First-principles data

We ran PBE on AlGa3P2As2 (Cm, #8) (-0.75% [001] uniaxial strain) and found that its lattice constant a is 13.20 Å, its lattice constant b is 3.986 Å, its lattice constant c is 6.834 Å, its density is 4.204 g/cm³, its mean distance to the nearest neighbour is 2.407 Å and its shortest distance from Al to its first shell of neighbours is 2.387 Å. We ran LDA on GaInSeTe2 (R3m, #160) and found that its formation energy is -0.27 eV/atom. When Hg3CoGd8 (P63mc, #186) is calculated with PBE+U, the calculated gap between filled and empty bands at the mesh's k-points, which can be wider than the band gap (0 if under 0.1 eV) is 0.00 eV. We ran PBE on In4GaPAs4 (I4mm) (-4.5% uniaxial strain along [100]) and found that its volume is 22.2 Å³/atom. When TaCrTe4 (P2/m, #10) is calculated with LDA (remark: doubtful: it includes the strain energy of another functional's geometry), the formation energy is -0.17 eV/atom. We ran PET-OMat-S (machine-learned potential) on Al4InBN6 (P3m1, #156) and found that its formation energy is -0.92 eV/atom. We ran PBE on Ba2ZrTiSe6 (Pmm2) (at 6 GPa) and found that its volume is 25.5 Å³/atom. We ran PBEsol on InScYN3 (P3m1, #156) (-0.8% biaxial strain parallel to (11-20)) and found that its volume is 12.5 Å³/atom. We ran PBE on Janus PtSSe (P3m1, #156) ((0001) biaxial strain, ε_∥ = +2.4%, ε_⊥ = 0) (remark: doubtful) and found that its density of states within about 0.2 eV of the Fermi level is 0.157 states/eV per atom. Experimentally, unstrained Be4TeO7 (cubic, F-43m) has a = 7.577 Å (neutron powder diffraction) and a density of 4.2 g/cm³ (powder, measured density). When Be4TeO7 (F-43m, #216) (-0.5% biaxial strain parallel to (111)) is calculated with PBEsol, the lattice constant a is 7.586 Å, the density is 4.194 g/cm³, the mean distance to the nearest neighbour is 1.650 Å, the shortest distance from Te to its first shell of neighbours is 1.928 Å, the longest distance from Te to its first shell of neighbours is 1.928 Å and the strain normal to the (111) plane is 0.261 %. We ran LAK on TaPb2FeO6 (Fm-3m, #225) (-3% [001] uniaxial strain) (remark: not the ground state) and found that its magnetic moment is 0.50 μB/atom. We ran GFN1-xTB (tight binding) on Al2AsP (P3m1, #156) and found that its volume is 21.5 Å³/atom.